- ordered Hf0.25Ti0.75O2 (P2): HSEsol calculated electronic band gap 4.2 eV
- cubic CsCaCl3: DFT (LDA) ν_VRH 0.282, aggregate compressional wave velocity V_P 4.181 km s⁻¹, aggregate shear-wave velocity V_S 2.305 km s⁻¹, Θ_D (elastic) 249.1 K
- KNa2Cl3 (Immm): DFT-PBEsol longest K–X distance (X = first-shell neighbor) 3.035 Å
- pyrochlore Y2Mn2O7, FM ordering: DFT-PBE (remark: doubtful: it includes the strain energy of another functional's geometry) formation energy from the elements -2.6 eV atom⁻¹
- Zr2Fe2AsI (R3m): DFT-PBE average volume per atom 18 Å³/atom
- HfTaNb2Si4 (Pmmm), at 20 GPa: DFT-PBE average volume per atom 15 Å³/atom
- Ti2Sn (P63/mmc), pressurized to 5 GPa: DFT-PBEsol unit-cell parameter a 4.634 Å, cell length c 5.490 Å, D_calc 6.974 g/cc, mean nearest-neighbour distance 2.699 Å, distance from titanium to the closest atom in its first coordination shell 2.676 Å, longest Ti–X distance (X = first-shell neighbor) 3.007 Å [experimental value: Ti2Sn (hP6, P63/mmc) at ambient pressure: a = 4.65 Å]
- graphite (C) (P63/mmc), under biaxial strain of +1% in the (0001) plane: rev-vdW-DF2 total energy per atom referenced to zero strain 6.496 meV/atom, average in-plane stress (tensile positive) 11.86 GPa